crystal  symmetry  system  measured  method  absorption edge at α = 10 μm⁻¹ [eV]  reflectance R at λ = 589 nm [%]  index of refraction n for 589 nm light  589 nm extinction coefficient  index of refraction n for 193 nm light  193 nm extinction coefficient
CuAgCa$_{2}$S$_{2}$F$_{2}$  P$\bar{4}$m2  in the Sr$_{2}$AgCuS$_{2}$F$_{2}$ lattice  -  GW (G₀W₀@PBE)  3.790  17.62  2.437  0.142  1.950  1.192
4H-Ge  P63/mmc  -  Ge (Fd-3m): refractive index 4.2 (at 2100 nm)  MVS  2.404  37.67  4.171  0.157  1.284  2.853